Relaxed structures from a DFT study of an N vacancy near the interface of Si3N4 on GaN(1-100)

They can include metastable forms and reference structures, such as a clean host or a free molecule. Learned potentials proposed many of the starting structures, and made any amorphous part.

A periodic cell (Ga80H18N149Si50, charge -2, net moment 1 μB), relaxed in r2SCAN:
297
Lattice="12.7344 0 0 0 10.3688 0 -0.7444 -0.0573 24.4299" pbc="T T T"
Ga 4.645 2.421 0.491
Ga 10.91 2.423 0.51
Ga 7.764 2.584 0.465
N 4.549 4.478 0.532
N 1.395 9.588 0.602
Ga 1.461 2.503 0.709
N 1.292 4.559 0.701
N 7.676 4.603 0.702
N 10.797 9.659 0.66
N 10.808 4.44 0.755
Ga 1.245 7.674 0.93
Ga 10.823 7.699 0.942
Ga 4.524 7.761 0.942
N 4.705 9.701 0.86
Ga 7.691 7.71 0.971
N 7.737 9.647 0.98
N 9.313 1.931 1.53
N 12.49 1.878 1.452
Ga 12.496 10.306 1.5
N 6.24 1.992 1.58
Ga 2.942 5.144 1.598
Ga 2.991 0.012 1.683
N 3.086 1.956 1.654
Ga 6.085 5.13 1.699
Ga 12.445 5.059 1.734
Ga 9.334 10.362 1.735
Ga 6.192 0.058 1.807
Ga 9.268 5.122 1.751
N 12.392 7.023 1.842
N 2.889 7.111 1.758
N 6.08 7.068 1.84
N 9.259 7.061 1.877
N 12.413 9.599 3.349
Ga -0.038 2.316 3.432
Ga 9.355 2.538 3.444
N 3 4.596 3.441
Ga 6.164 2.575 3.464
N 12.523 4.385 3.544
N 6.132 4.519 3.519
N 9.315 9.694 3.55
N 2.893 9.754 3.508
N 9.305 4.478 3.55
Ga 12.445 7.702 3.613
Ga 2.887 7.778 3.588
Ga 6.109 7.764 3.626
N 6.132 9.72 3.594
Ga 2.869 2.624 3.655
Ga 9.304 7.733 3.653
Ga 1.19 0.164 4.333
Ga 4.501 0.008 4.446
N 4.613 1.941 4.424
N 7.761 1.933 4.408
N 10.931 1.902 4.377
Ga 1.381 5.118 4.424
Ga 4.538 5.185 4.437
Ga 10.945 10.327 4.4
Ga 7.722 5.149 4.463
Ga 10.937 5.075 4.46
N 10.877 7.039 4.54
N 1.325 7.084 4.485
N 4.502 7.143 4.498
N 7.694 7.1 4.529
Ga 7.738 10.357 4.468
Ga 1.588 2.542 6.076
Ga 10.994 2.529 6.233
N 1.378 9.696 6.219
Ga 4.592 2.572 6.267
Ga 7.777 2.563 6.262
N 1.397 4.545 6.294
N 4.568 4.534 6.281
N 7.736 4.514 6.297
N 10.925 4.483 6.31
Ga 10.913 7.728 6.334
Ga 1.359 7.751 6.293
Ga 4.539 7.773 6.32
Ga 7.723 7.752 6.339
N 4.549 9.719 6.278
N 7.753 9.705 6.288
N 10.957 9.685 6.256
Ga -0.168 -0.011 7.155
Ga 2.941 -0.009 7.168
Ga 6.149 -0.001 7.16
N -0.128 1.933 7.16
N 9.376 1.921 7.191
N 6.194 1.95 7.222
Ga -0.196 5.125 7.194
Ga 9.331 5.135 7.215
Ga 2.974 5.164 7.21
Ga 6.148 5.164 7.219
N 2.958 7.119 7.229
N 6.13 7.12 7.249
N 9.307 7.09 7.248
N 12.505 7.087 7.225
Ga 9.368 10.338 7.157
N 3.067 1.924 7.279
Ga -0.157 2.536 9.004
Ga 9.369 2.552 9.033
N -0.198 4.489 9.046
Ga -0.234 7.737 9.028
Ga 2.958 7.766 9.039
N -0.172 9.691 9.02
N 2.969 9.714 9.022
N 6.159 9.734 8.981
N 9.353 9.684 8.982
Ga 3.013 2.592 9.061
Ga 6.18 2.597 9.065
N 3.003 4.543 9.074
N 6.158 4.542 9.069
N 9.305 4.502 9.067
Ga 9.295 7.73 9.067
Ga 6.139 7.779 9.068
Ga 4.572 0.046 9.867
Ga 7.768 -0.01 9.864
Ga 10.926 5.097 9.939
N 1.357 7.098 9.948
N 10.899 7.051 9.939
Ga 10.95 10.298 9.893
N 1.435 1.916 10.006
N 10.972 1.882 9.962
N 4.589 2.002 10.049
N 7.784 1.952 10.002
Ga 1.388 5.139 9.956
Ga 4.59 5.184 10.016
Ga 7.724 5.161 10.034
N 4.544 7.135 9.987
N 7.702 7.113 10.04
Ga 1.405 10.332 9.981
N 7.766 9.693 11.64
N 4.625 9.788 11.648
Ga 1.304 7.744 11.741
N 10.956 9.594 11.686
Ga 1.468 2.532 11.831
Ga 10.99 2.463 11.807
N 10.91 4.407 11.755
N 1.416 4.478 11.792
Ga 10.841 7.652 11.75
Ga 4.497 7.831 11.775
Ga 7.814 2.604 11.851
Ga 4.589 2.683 11.887
N 4.622 4.631 11.896
N 7.669 4.558 11.907
Ga 7.658 7.769 11.886
N 1.44 9.7 11.859
Ga 6.235 0.061 12.542
N -0.296 6.97 12.634
Ga 9.37 10.154 12.613
N 6.198 1.982 12.671
Ga -0.227 4.968 12.702
N 2.862 7.114 12.708
Ga -0.222 10.254 12.742
Ga 3.145 -0.025 12.761
N 9.398 1.742 12.79
N -0.086 1.858 12.754
Ga 9.344 4.967 12.78
Ga 2.952 5.178 12.764
N 9.278 6.951 12.769
N 6.009 7.382 12.941
N 3.046 1.937 12.988
Ga 6.132 5.309 13.04
H 6.204 2.155 13.677
H 11.977 9.901 14.134
Si 2.676 7.997 14.227
N 3.847 9.183 14.154
N 8.979 9.214 14.212
N -0.306 4.048 14.348
Si -0.291 7.427 14.297
N 9.303 3.892 14.369
N 3.167 4.358 14.422
Si 9.287 7.554 14.441
Si 5.459 8.565 14.356
N 6.378 9.98 14.373
Si 9.59 2.201 14.504
Si -0.099 2.388 14.456
Si 2.916 2.669 14.648
N 1.061 8.459 14.619
N 6.026 5.006 14.996
N 10.889 7.521 14.967
N 11.174 1.789 15.131
Si 7.884 10.052 15.183
N 1.405 2.153 15.398
N 0.295 6.29 15.418
Si 4.48 4.431 15.525
N 8.43 6.335 15.497
H 11.177 0.868 15.554
N 8.586 1.242 15.625
N 2.883 7.156 15.688
N 4.277 2.659 15.807
Si -0.354 4.828 15.847
N 5.579 7.585 15.757
Si 9.183 4.693 15.851
Si 6.766 6.316 16.037
H 10.944 7.298 15.955
Si 1.28 7.448 16.091
H 7.329 3.524 16.441
N 10.782 4.858 16.508
N 7.695 9.057 16.547
Si 4.197 7.123 16.693
H 6.718 8.814 16.686
N 2.23 0.111 16.894
N 8.25 3.571 16.877
N 4.264 5.378 16.986
Si 1.618 1.759 17.14
H 1.587 4.87 17.116
N 0.645 4.508 17.235
Si 8.652 1.895 17.294
Si 4.423 2.244 17.471
N 0.797 8.02 17.567
H 9.907 9.774 17.578
Si 1.04 9.721 17.85
N 6.608 6.261 17.902
N 12.047 9.951 17.926
N 4.786 0.599 18.019
Si 8.534 9.474 17.951
N 2.848 2.52 18.142
Si 10.863 5.347 18.118
N 3.843 8.102 18.082
Si 3.43 9.845 18.102
N 5.622 3.293 18.234
N 7.742 0.675 18.304
N 0.234 2.006 18.268
N 10.104 2.124 18.268
Si 5.366 5.093 18.255
N 10.902 7.043 18.293
Si 12.083 8.214 18.464
Si 11.5 1.047 18.702
Si 0.371 3.708 18.73
H 2.318 6.21 18.847
Si 6.21 0.281 19.027
N 9.331 5.136 18.96
N 8.463 8.082 18.963
N 11.576 4.232 19.238
N 2.085 9.851 19.238
Si 6.861 7.512 19.278
Si 9.964 3.526 19.409
Si 9.536 6.84 19.387
Si 3.407 7 19.415
N 6.045 9.009 19.402
N 4.738 5.842 19.707
Si 5.8 2.773 19.906
Si 2.756 2.889 19.869
N 1.571 4.178 19.91
H 7.517 4.35 19.887
N -0.148 8.363 20.071
H 5.341 8.938 20.134
N 11.03 0.438 20.339
N 6.011 1.174 20.502
N 4.315 3.264 20.498
Si 1.478 8.938 20.527
N 6.967 3.836 20.578
N 2.814 7.833 20.814
N 9.45 2.834 20.92
N 2.119 1.82 21.018
H 12.06 3.362 21.001
N 9.968 6.866 21.003
N 6.864 7.209 20.995
Si 4.757 4.796 21.122
H 10.662 6.145 21.221
Si 11.857 9.492 21.164
H 6.968 6.248 21.281
H 2.809 1.206 21.435
Si 10.605 1.69 21.539
N -0.639 2.501 21.532
Si 1.727 4.985 21.474
N 0.673 9.783 21.808
Si 8.022 3.228 21.881
N 3.33 5.191 21.89
Si 0.948 2.316 22.169
Si 5.872 1.007 22.302
N 1.145 6.398 22.357
Si 9.762 7.805 22.384
Si 6.914 8.255 22.442
H 11.541 3.885 22.509
Si 2.604 7.462 22.514
N 10.956 9.038 22.516
N 8.49 9.011 22.608
N 1.173 3.924 22.652
N 5.567 4.851 22.681
N 5.721 9.579 22.661
N 7.105 2.102 22.897
N 8.434 4.599 22.855
N 11.43 4.84 22.86
N 10.091 1.294 23.149
N 2.672 9.187 23.095
N 4.418 1.258 23.296
Si 0.308 5.201 23.449
Si 4.059 5.292 23.443
Si 9.8 10.001 23.366
Si 1.197 10.076 23.396
Si 6.979 5.325 23.532
Si 4.163 9.929 23.541
N 1.039 1.387 23.572
Si 9.936 5.144 23.597
N 6.874 7.024 23.648
N 9.867 6.808 23.731
N 3.732 6.928 23.68
H -0.009 6.771 24.103
H 6.934 9.852 24.426

A periodic cell (Ga80H18N149Si50, charge -1), relaxed in r2SCAN:
297
Lattice="12.7344 0 0 0 10.3688 0 -0.7444 -0.0573 24.4299" pbc="T T T"
H 7.712 9.935 0.01
Ga 4.694 2.446 0.425
Ga 10.928 2.463 0.505
Ga 7.785 2.611 0.469
N 4.561 4.503 0.528
Ga 1.463 2.548 0.618
N 1.425 9.639 0.609
N 1.291 4.616 0.684
N 7.692 4.627 0.708
N 10.844 9.713 0.692
N 10.826 4.489 0.753
Ga 1.272 7.729 0.911
Ga 4.55 7.778 0.938
Ga 10.835 7.755 0.942
N 4.731 9.715 0.861
Ga 7.712 7.735 0.979
N 7.768 9.674 0.995
Ga 12.551 0.001 1.536
N 12.523 1.937 1.451
N 3.121 1.951 1.494
N 9.341 1.971 1.538
N 6.249 2.012 1.573
Ga 2.949 5.187 1.573
Ga 3.016 0.009 1.659
Ga 9.361 0.036 1.746
Ga 6.099 5.149 1.695
Ga 12.445 5.189 1.696
Ga 6.213 0.079 1.806
Ga 9.281 5.158 1.752
N 2.906 7.142 1.761
N 6.099 7.087 1.845
N 9.283 7.099 1.886
N 12.418 7.155 1.861
Ga 0.049 2.596 3.322
Ga 2.787 2.623 3.318
Ga 9.394 2.57 3.448
N 2.984 4.583 3.422
Ga 6.127 2.586 3.455
N 6.128 4.525 3.514
N 12.489 4.545 3.502
N 2.916 9.77 3.514
N 12.583 9.78 3.46
N 9.311 4.509 3.553
Ga 2.909 7.788 3.593
Ga 6.12 7.778 3.631
Ga 12.505 7.808 3.645
N 6.149 9.745 3.601
N 9.373 9.743 3.565
Ga 9.322 7.776 3.66
Ga 4.511 0.021 4.446
Ga 11.003 0.018 4.426
N 4.468 1.97 4.364
N 7.76 1.951 4.392
N 11.056 1.964 4.352
Ga 1.376 5.137 4.403
Ga 4.529 5.169 4.424
Ga 7.764 0.003 4.471
Ga 10.923 5.148 4.458
Ga 7.718 5.159 4.46
N 1.354 7.094 4.506
N 4.513 7.131 4.492
N 7.712 7.116 4.524
N 10.913 7.112 4.532
Ga 1.369 0.145 4.594
Ga 1.379 2.305 6.191
Ga 10.968 2.532 6.235
Ga 4.537 2.553 6.235
N 1.382 4.373 6.217
Ga 7.75 2.563 6.255
N 4.556 4.505 6.261
N 7.723 4.512 6.29
N 10.91 4.483 6.289
Ga 1.363 7.676 6.343
Ga 4.53 7.737 6.321
Ga 7.722 7.745 6.341
Ga 10.918 7.72 6.347
N 4.539 9.695 6.273
N 7.753 9.7 6.284
N 10.958 9.681 6.267
N 1.375 9.587 6.358
N 3.005 1.888 7.245
N 6.149 1.932 7.186
N 9.351 1.912 7.173
Ga -0.197 5.053 7.179
Ga 2.949 5.074 7.187
Ga 6.131 5.146 7.213
Ga 9.32 5.126 7.217
N 2.962 7.034 7.236
N 12.501 7.016 7.234
N 6.127 7.102 7.242
N 9.307 7.081 7.245
Ga -0.202 10.288 7.233
Ga 2.956 10.305 7.218
Ga 6.143 10.346 7.157
Ga 9.361 10.327 7.167
N 12.5 1.869 7.257
Ga 9.351 2.531 9.033
Ga 6.157 2.573 9.047
N -0.207 4.453 9.041
Ga -0.242 7.68 9.045
Ga 2.954 7.712 9.046
N 6.152 9.71 8.975
N 9.346 9.664 8.984
Ga -0.195 2.504 9.074
Ga 2.985 2.553 9.054
N 2.984 4.498 9.059
N 6.145 4.516 9.055
N 9.295 4.479 9.06
Ga 9.287 7.709 9.072
Ga 6.132 7.753 9.068
N -0.192 9.635 9.068
N 2.97 9.667 9.05
Ga 4.572 0.013 9.88
Ga 10.912 5.071 9.942
N 10.884 7.021 9.945
Ga 7.757 10.336 9.867
Ga 10.93 10.266 9.924
N 1.42 1.874 10.014
N 7.761 1.93 9.985
N 10.935 1.851 9.99
N 4.567 1.971 10.027
Ga 1.379 5.101 9.961
Ga 7.71 5.137 10.031
Ga 4.577 5.152 10.008
N 1.354 7.058 9.955
N 4.541 7.102 9.987
N 7.694 7.09 10.035
Ga 1.397 10.288 10.005
N 7.76 9.672 11.64
Ga 1.298 7.716 11.749
N 10.943 9.566 11.709
N 4.621 9.762 11.654
Ga 10.97 2.441 11.832
Ga 1.46 2.502 11.844
Ga 7.8 2.583 11.845
N 1.408 4.447 11.792
N 10.9 4.383 11.754
Ga 10.831 7.626 11.76
Ga 4.492 7.804 11.778
Ga 4.574 2.658 11.876
N 7.66 4.536 11.9
N 4.612 4.604 11.885
Ga 7.65 7.747 11.887
N 1.431 9.671 11.873
Ga 6.23 0.04 12.545
N -0.302 6.943 12.632
Ga 9.356 10.133 12.628
N 6.183 1.96 12.655
Ga -0.235 4.945 12.704
N 2.859 7.088 12.707
N 9.378 1.723 12.797
N -0.098 1.835 12.761
Ga 9.332 4.949 12.782
Ga 2.945 5.154 12.761
N 9.267 6.932 12.77
Ga -0.23 10.23 12.763
Ga 3.139 10.32 12.77
N 6.004 7.36 12.938
N 3.04 1.915 12.987
Ga 6.124 5.289 13.04
H 6.184 2.139 13.661
Si 2.671 7.973 14.227
N 3.841 9.16 14.154
N 8.962 9.195 14.221
H 11.964 9.89 14.155
Si -0.296 7.408 14.295
N 9.295 3.879 14.371
N -0.317 4.034 14.351
N 3.166 4.343 14.419
Si 9.279 7.538 14.443
Si 5.454 8.55 14.357
N 6.368 9.968 14.375
Si 9.576 2.188 14.511
Si -0.108 2.374 14.463
Si 2.915 2.655 14.649
N 1.057 8.442 14.61
N 6.024 4.994 14.994
N 10.884 7.507 14.959
N 11.162 1.777 15.136
Si 7.87 10.041 15.191
N 1.401 2.145 15.398
N 0.29 6.278 15.417
Si 4.478 4.42 15.524
N 8.426 6.324 15.498
H 11.165 0.857 15.562
N 8.575 1.231 15.631
N 2.875 7.139 15.69
N 4.279 2.648 15.804
Si -0.36 4.818 15.848
N 5.573 7.571 15.754
Si 9.179 4.684 15.853
H 10.94 7.299 15.95
Si 6.764 6.309 16.037
Si 1.273 7.437 16.09
H 7.325 3.522 16.457
N 10.776 4.856 16.51
N 7.678 9.05 16.556
Si 4.193 7.113 16.692
H 6.7 8.814 16.702
N 2.233 0.113 16.89
N 8.25 3.566 16.884
N 4.264 5.369 16.987
Si 1.619 1.761 17.141
H 1.591 4.86 17.102
N 0.648 4.504 17.23
Si 8.65 1.889 17.299
Si 4.428 2.241 17.469
N 0.79 8.022 17.561
H 9.902 9.768 17.57
Si 1.04 9.722 17.84
N 6.611 6.261 17.9
N 12.046 9.957 17.927
N 4.787 0.6 18.026
Si 8.53 9.471 17.952
N 2.853 2.526 18.136
Si 10.855 5.358 18.116
N 3.845 8.1 18.077
Si 3.432 9.844 18.097
N 5.627 3.292 18.233
N 7.743 0.673 18.31
N 0.237 2.011 18.271
N 10.104 2.126 18.272
Si 5.372 5.093 18.253
N 10.895 7.052 18.292
Si 12.077 8.222 18.46
Si 11.504 1.056 18.703
Si 0.371 3.715 18.726
H 2.328 6.211 18.859
Si 6.212 0.28 19.031
N 9.328 5.147 18.97
N 8.458 8.086 18.97
N 11.575 4.243 19.231
N 2.085 9.848 19.229
Si 6.857 7.513 19.285
Si 9.961 3.534 19.404
Si 9.537 6.852 19.393
Si 3.42 7.006 19.415
N 6.039 9.011 19.413
N 4.756 5.853 19.709
Si 5.803 2.779 19.904
Si 2.763 2.9 19.856
N 1.576 4.188 19.907
H 7.508 4.371 19.893
N -0.152 8.365 20.068
H 5.335 8.94 20.144
N 11.039 0.452 20.349
N 6.026 1.185 20.506
N 4.319 3.271 20.498
Si 1.479 8.931 20.512
N 6.956 3.858 20.586
N 2.825 7.843 20.812
N 9.441 2.845 20.918
N 2.107 1.827 20.989
H 12.035 3.409 20.965
N 9.979 6.899 21.011
N 6.879 7.227 21.01
Si 4.778 4.802 21.121
H 10.686 6.188 21.224
Si 11.868 9.504 21.163
H 6.999 6.267 21.299
H 2.767 1.172 21.388
Si 10.608 1.714 21.535
N -0.652 2.548 21.496
Si 1.746 4.997 21.465
N 0.69 9.774 21.799
Si 8.024 3.252 21.881
N 3.347 5.202 21.887
Si 0.933 2.34 22.121
Si 5.894 1.022 22.298
N 1.161 6.412 22.354
Si 9.779 7.84 22.391
H 11.541 3.922 22.479
Si 2.614 7.487 22.511
Si 6.934 8.277 22.45
N 10.977 9.068 22.533
N 1.18 3.936 22.643
N 8.509 9.044 22.636
N 5.58 4.869 22.689
N 5.74 9.598 22.67
N 7.118 2.123 22.906
N 8.444 4.625 22.855
N 11.436 4.871 22.85
N 2.685 9.212 23.101
N 10.117 1.332 23.162
N 4.434 1.275 23.28
Si 0.317 5.224 23.423
Si 4.072 5.317 23.436
Si 9.831 10.037 23.384
Si 1.203 10.101 23.377
N 0.983 1.402 23.516
Si 6.99 5.35 23.535
Si 4.181 9.946 23.537
Si 9.943 5.181 23.588
N 9.888 6.843 23.741
N 3.741 6.951 23.678
N 6.89 7.047 23.66
H 0.009 6.843 24.089

A periodic cell (Ga80H18N149Si50, charge -1), relaxed in r2SCAN:
297
Lattice="12.7344 0 0 0 10.3688 0 -0.7444 -0.0573 24.4299" pbc="T T T"
Ga 4.633 2.418 0.519
Ga 10.904 2.415 0.512
Ga 7.755 2.577 0.457
N 4.538 4.461 0.539
N 1.391 9.578 0.612
Ga 1.452 2.5 0.719
N 1.287 4.545 0.708
N 7.669 4.594 0.703
N 10.792 9.65 0.664
N 10.805 4.428 0.754
Ga 1.244 7.657 0.931
Ga 10.817 7.686 0.937
Ga 4.518 7.753 0.944
N 4.693 9.697 0.87
Ga 7.686 7.701 0.967
N 7.728 9.638 0.978
N 9.306 1.922 1.532
N 12.487 1.871 1.49
Ga 12.485 10.291 1.487
N 6.231 1.984 1.591
Ga 2.937 5.124 1.601
Ga 2.985 0.001 1.682
N 3.04 1.955 1.744
Ga 12.437 5.043 1.73
Ga 6.084 5.123 1.698
Ga 9.261 5.113 1.745
Ga 9.324 10.352 1.731
Ga 6.188 0.049 1.808
N 12.386 7.006 1.843
N 2.887 7.089 1.765
N 6.075 7.06 1.841
N 9.253 7.051 1.874
N 12.396 9.591 3.345
Ga 9.332 2.534 3.436
Ga 12.581 2.282 3.457
Ga 6.182 2.573 3.466
N 12.53 4.346 3.545
N 6.128 4.514 3.521
N 9.304 4.472 3.549
N 2.987 4.562 3.453
N 2.904 9.739 3.504
N 9.303 9.679 3.545
Ga 9.296 7.719 3.648
Ga 12.434 7.691 3.606
Ga 2.893 7.765 3.583
Ga 6.109 7.753 3.624
N 6.133 9.708 3.594
Ga 2.961 2.61 3.738
Ga 1.191 0.118 4.25
N 7.762 1.926 4.415
N 10.886 1.882 4.39
Ga 1.375 5.129 4.421
Ga 4.538 5.182 4.444
Ga 10.917 10.305 4.402
Ga 4.515 -0.008 4.45
N 4.658 1.926 4.454
Ga 7.721 5.146 4.466
Ga 10.934 5.068 4.458
N 10.874 7.031 4.538
N 1.321 7.089 4.475
N 4.5 7.135 4.5
N 7.692 7.095 4.532
Ga 7.735 10.349 4.47
Ga 1.623 2.631 6.092
Ga 10.989 2.541 6.237
N 1.377 9.759 6.152
Ga 4.622 2.58 6.291
Ga 7.786 2.565 6.268
N 4.571 4.541 6.286
N 7.739 4.514 6.297
N 10.931 4.491 6.308
N 1.404 4.585 6.294
Ga 10.911 7.731 6.332
Ga 1.36 7.785 6.271
Ga 4.545 7.778 6.322
Ga 7.725 7.752 6.341
N 4.553 9.723 6.279
N 7.756 9.705 6.288
N 10.958 9.689 6.253
Ga -0.166 0.003 7.139
N -0.087 1.955 7.1
Ga 2.945 0.006 7.155
Ga 6.157 0 7.166
N 9.387 1.924 7.193
N 6.209 1.951 7.235
Ga 9.332 5.141 7.218
Ga -0.196 5.153 7.194
Ga 2.985 5.197 7.216
Ga 6.155 5.17 7.226
N -0.218 7.116 7.212
N 6.131 7.124 7.249
N 9.31 7.095 7.246
N 2.949 7.152 7.219
Ga 9.368 10.341 7.161
N 3.064 1.942 7.26
Ga -0.139 2.55 8.982
Ga 9.375 2.561 9.038
N -0.192 4.501 9.032
Ga -0.23 7.751 9.025
Ga 2.959 7.781 9.04
N -0.164 9.709 8.996
N 2.967 9.73 9.003
N 6.163 9.738 8.981
N 9.357 9.689 8.979
Ga 3.018 2.605 9.058
Ga 6.191 2.605 9.078
N 6.163 4.549 9.07
N 9.31 4.509 9.065
N 3.006 4.558 9.066
Ga 9.298 7.735 9.069
Ga 6.142 7.785 9.073
Ga 7.772 -0.005 9.867
Ga 4.574 0.052 9.864
N 10.992 1.892 9.938
Ga 10.931 5.104 9.938
N 1.358 7.111 9.941
N 10.907 7.06 9.931
Ga 10.957 10.306 9.885
Ga 1.408 -0.024 9.977
N 1.44 1.928 9.991
N 4.59 2.009 10.039
N 7.794 1.956 10.004
Ga 1.392 5.151 9.956
Ga 4.594 5.193 10.02
Ga 7.728 5.167 10.039
N 4.543 7.145 9.982
N 7.706 7.118 10.038
N 7.77 9.697 11.638
N 4.625 9.794 11.641
N 10.915 4.411 11.747
Ga 10.845 7.657 11.748
Ga 1.305 7.75 11.741
N 10.962 9.6 11.673
Ga 1.47 2.54 11.826
Ga 11 2.468 11.798
N 1.419 4.486 11.785
Ga 4.498 7.837 11.777
N 1.443 9.707 11.848
Ga 7.82 2.609 11.857
Ga 4.59 2.688 11.887
N 4.624 4.637 11.893
N 7.673 4.562 11.906
Ga 7.662 7.773 11.89
Ga 6.237 0.063 12.541
N -0.293 6.975 12.63
Ga 9.375 10.157 12.61
N -0.082 1.863 12.746
N 6.199 1.985 12.664
Ga -0.224 4.973 12.703
N 2.862 7.119 12.705
Ga -0.219 10.259 12.738
Ga 3.147 -0.019 12.759
N 9.408 1.746 12.78
Ga 9.349 4.971 12.78
Ga 2.953 5.184 12.764
N 9.284 6.955 12.764
N 6.011 7.385 12.937
N 3.046 1.943 12.981
Ga 6.135 5.314 13.042
H 6.201 2.156 13.672
N 3.849 9.187 14.148
H 11.974 9.901 14.125
Si 2.677 8.002 14.227
N 8.981 9.216 14.204
N -0.304 4.052 14.346
Si -0.289 7.43 14.297
N 9.308 3.893 14.366
N 3.169 4.361 14.418
Si 9.289 7.557 14.439
Si 5.461 8.57 14.357
N 6.381 9.984 14.37
Si 9.596 2.203 14.501
Si -0.095 2.391 14.452
Si 2.917 2.673 14.647
N 1.062 8.463 14.616
N 6.026 5.009 14.994
N 10.891 7.523 14.966
N 11.179 1.788 15.125
Si 7.889 10.055 15.18
N 1.407 2.153 15.394
N 0.298 6.293 15.415
Si 4.48 4.433 15.524
N 8.43 6.336 15.492
H 11.182 0.868 15.552
N 8.59 1.245 15.62
N 2.884 7.162 15.687
N 4.276 2.662 15.807
Si 9.184 4.694 15.849
Si -0.354 4.831 15.846
N 5.58 7.588 15.757
Si 6.768 6.319 16.036
H 10.946 7.296 15.952
Si 1.281 7.452 16.091
H 7.329 3.524 16.428
N 10.782 4.857 16.509
N 7.701 9.058 16.543
Si 4.198 7.125 16.693
H 6.724 8.814 16.68
N 2.226 0.11 16.896
N 8.247 3.573 16.872
N 4.263 5.38 16.985
Si 1.616 1.758 17.138
H 1.585 4.874 17.121
N 0.644 4.51 17.236
Si 8.648 1.897 17.291
Si 4.421 2.245 17.471
N 0.795 8.02 17.568
H 9.907 9.779 17.585
N 6.608 6.262 17.901
Si 1.037 9.722 17.853
N 12.043 9.948 17.932
N 4.782 0.6 18.022
Si 8.533 9.475 17.951
N 2.845 2.519 18.143
Si 10.863 5.342 18.121
N 3.84 8.102 18.083
Si 3.427 9.846 18.103
N 5.617 3.293 18.238
N 7.736 0.677 18.304
N 0.231 2.004 18.266
N 10.098 2.123 18.27
Si 5.366 5.094 18.253
N 10.902 7.038 18.299
Si 12.081 8.212 18.467
Si 11.495 1.047 18.701
Si 0.368 3.705 18.727
H 2.314 6.207 18.853
Si 6.206 0.281 19.029
N 9.329 5.131 18.962
N 8.461 8.082 18.963
N 11.575 4.225 19.244
N 2.083 9.853 19.241
Si 6.858 7.513 19.276
Si 9.961 3.522 19.413
Si 9.533 6.838 19.384
Si 3.404 7.001 19.414
N 6.042 9.009 19.405
N 4.737 5.843 19.705
Si 5.792 2.773 19.91
Si 2.752 2.884 19.869
N 1.565 4.169 19.916
H 7.513 4.346 19.89
N -0.15 8.365 20.076
H 5.329 8.935 20.127
N 11.03 0.445 20.346
N 6.001 1.173 20.509
N 4.309 3.266 20.505
Si 1.476 8.939 20.53
N 6.964 3.832 20.582
N 2.811 7.833 20.816
N 9.453 2.831 20.931
N 2.116 1.812 21.02
H 12.08 3.328 20.994
N 9.961 6.862 21.004
N 6.859 7.208 20.995
Si 4.753 4.8 21.119
H 10.66 6.144 21.216
Si 11.856 9.496 21.167
H 6.988 6.249 21.278
H 2.793 1.168 21.408
Si 1.725 4.979 21.471
Si 10.608 1.69 21.551
N -0.634 2.495 21.572
N 0.671 9.789 21.815
Si 8.019 3.223 21.88
N 3.327 5.21 21.885
Si 0.962 2.307 22.185
Si 5.861 1.007 22.307
N 1.136 6.389 22.357
Si 9.759 7.802 22.382
Si 6.907 8.252 22.439
H 11.548 3.873 22.504
Si 2.604 7.442 22.509
N 10.952 9.037 22.518
N 8.485 9.008 22.615
N 1.193 3.916 22.664
N 5.559 4.84 22.686
N 5.712 9.578 22.669
N 7.099 2.097 22.902
N 8.43 4.592 22.86
N 11.433 4.827 22.866
N 2.669 9.172 23.105
N 10.097 1.292 23.169
N 4.409 1.255 23.325
Si 0.31 5.189 23.446
Si 4.052 5.28 23.443
Si 9.794 9.995 23.368
Si 1.2 10.065 23.401
Si 6.973 5.32 23.529
Si 4.156 9.922 23.546
N 1.07 1.382 23.599
Si 9.936 5.136 23.591
N 6.869 7.018 23.647
N 9.867 6.8 23.728
N 3.723 6.915 23.692
H -0.005 6.765 24.103
H 6.922 9.843 24.424
